[DFT (PBE)] Al3N2As, (100)-oriented slab, ca. 10 Å thick, in the ordered crystal's own setting, outermost As sites occupied by Sb: conduction band minimum below the vacuum level = 3.79 eV
[DFT (PBE)] SnGeSe4, two-dimensional structure: conduction band minimum below the vacuum level = 5.55 eV
[DFT (PBE)] trirutile-type Ta2MgO6, (100) surface plane, slab thickness = 9.5 Å: conduction band minimum below the vacuum level = 4.80 eV
[PBE+D3(BJ)] orthorhombic SnCa2O4 (Pbam), (010) surface plane, slab thickness = 4.8 Å: conduction band minimum below the vacuum level = 2.40 eV
[DFT (LDA)] bromellite (BeO), (10-10) surface plane, slab thickness = 7.0 Å: conduction band minimum below the vacuum level = 0.74 eV; vs experiment: BeO (P63mc): electron affinity 1.5 eV
[HSE06@PBE] tetragonal AgLiF2 (I-42d), (110) surface plane, slab thickness = 3.7 Å: conduction band minimum below the vacuum level = 3.19 eV
[rev-vdW-DF2] tetragonal NbLaO4, (001) surface plane, slab thickness = 8.8 Å: conduction band minimum below the vacuum level = 3.09 eV
[PBEsol+U+D3] orthorhombic Cu3AgO2 (Cmce), (110) surface plane, slab thickness = 8.8 Å (remark: doubtful: the cells may differ in a second way, such as a distortion that only some of them made, so their differences needn't come from the stated change): conduction band minimum below the vacuum level = 4.77 eV
[PBE+D3] tetragonal GaIn2P3 (I-4m2), (100) surface plane, slab thickness = 6.1 Å: conduction band minimum below the vacuum level = 4.58 eV
[LAK] Sn2SSe (R-3m), (11-20) surface, 8.3 Å film: conduction band minimum below the vacuum level = 3.53 eV
[DFT (PBEsol)] Si, (111) surface plane, d_slab = 12.5 Å, hydrogen termination: conduction band minimum below the vacuum level = 3.87 eV
[DFT (PBEsol)] scheelite-type WPbO4, (001) surface plane, slab thickness = 6.1 Å: conduction band minimum below the vacuum level = 3.86 eV
[DFT (r2SCAN)] trigonal MoWN2 (P3m1), (11-20) surface plane, slab thickness = 5.8 Å: conduction band minimum below the vacuum level = 3.98 eV
[RPBE] Mg5S4Te (R-3m), (11-20) surface, 5.7 Å film: conduction band minimum below the vacuum level = 3.78 eV
[DFT (PBEsol)] rhombohedral Al2PAs (R3m), (11-20) surface plane, slab thickness = 5.9 Å: conduction band minimum below the vacuum level = 5.21 eV
[DFT (PBE)] orthorhombic SiSn (Imm2), (010) surface plane, d_slab = 3.7 Å, hydrogen termination: conduction band minimum below the vacuum level = 3.40 eV